ScCu3Ge2 (C2/m) | DFT (r2SCAN) | absorption of a small sphere in water (400 to 700 nm) 15 μm²/μm³ | absorption of a small sphere in water (700 to 1350 nm) 4.8 μm²/μm³
Rh3Er2Si (R-3m, No. 166) | DFT (r2SCAN) | absorption of a small sphere in water (400 to 700 nm) 14 μm²/μm³ | absorption of a small sphere in water (700 to 1350 nm) 3.7 μm²/μm³
Ho3Ni6Ga2 (Im-3m) | DFT (r2SCAN) | absorption of a small sphere in water (400 to 700 nm) 18 μm²/μm³ | absorption of a small sphere in water (700 to 1350 nm) 4.2 μm²/μm³
Pd3Hf (R-3m, No. 166) | DFT (r2SCAN) | absorption of a small sphere in water (400 to 700 nm) 7.6 μm²/μm³ | absorption of a small sphere in water (700 to 1350 nm) 2.8 μm²/μm³